We ran r2SCAN+rVV10 on a freestanding Hf0.5Zr0.5O2 membrane with (-101) faces and 8 cation layers, derived from the monoclinic P21/c polymorph (3 HCl adsorbed on each side of the slab per 35 Å² cell, alternating Hf and Zr cation planes) (remark: not checked against measurements) and found that its ⟨d(Cl–cation)⟩ for surface Cl bound to 1 cation is 2.51 angstrom, its average net Bader charge of Cl with 1 cation neighbor at the surface is -0.65 e, its average surface M–Cl_2c bond length is 2.56 angstrom, its Bader partial charge averaged over surface chlorine atoms bridging 2 cations is -0.66 e, its average surface M–O_3c bond length is 2.07 angstrom and its Bader partial charge averaged over surface oxygen atoms bridging 3 cations is -1.29 e.

When a freestanding ZrO2 membrane with (-111) faces and 5 cation layers, derived from the monoclinic P21/c polymorph (3 HCl adsorbed on each surface per 44 Å² cell) is calculated with r2SCAN+rVV10 (remark: not checked against measurements), the ⟨d(Cl–cation)⟩ for surface Cl bound to 1 cation is 2.56 angstrom, the average net Bader charge of Cl with 1 cation neighbor at the surface is -0.67 e, the average surface M–Cl_2c bond length is 2.57 angstrom, the Bader partial charge averaged over surface chlorine atoms bridging 2 cations is -0.65 e, the average surface M–O_3c bond length is 2.08 angstrom and the Bader partial charge averaged over surface oxygen atoms bridging 3 cations is -1.29 e.

We ran r2SCAN+rVV10 on a freestanding HfO2 membrane with (-101) faces and 8 cation layers, derived from the monoclinic P21/c polymorph (1 HCl adsorbed on each surface per 35 Å² cell) (remark: not checked against measurements) and found that its ⟨d(Cl–cation)⟩ for surface Cl bound to 1 cation is 2.39 angstrom, its average net Bader charge of Cl with 1 cation neighbor at the surface is -0.67 e, its average surface M–O_3c bond length is 2.09 angstrom, its Bader partial charge averaged over surface oxygen atoms bridging 3 cations is -1.30 e, its average metal–OH bond length of surface μ_2-OH is 2.17 angstrom and its mean Bader charge of surface μ_2-OH is -0.67 e.

When a free-standing (001) film of 6 cation layers cut from anatase (I41/amd) TiO2 (2×2 cell, with 3 HCl taken up on each face per 57 Å² cell) is calculated with r2SCAN+rVV10 (remark: not checked against measurements; sensitive to the arrangement of H), the mean bond length of Cl bound to 1 cation (at the face with the higher vacuum level) is 2.36 Å, the mean Bader charge of Cl bound to 1 cation (at the face with the higher vacuum level) is -0.62 e, the average M–Cl_2c bond length at the higher-vacuum-level surface is 2.46 angstrom, the mean QTAIM charge of Cl coordinated by 2 cations at the surface with the higher vacuum level is -0.61 e, the average M–O_2c bond length at the higher-vacuum-level surface is 1.79 angstrom and the mean QTAIM charge of O coordinated by 2 cations at the surface with the higher vacuum level is -1.04 e.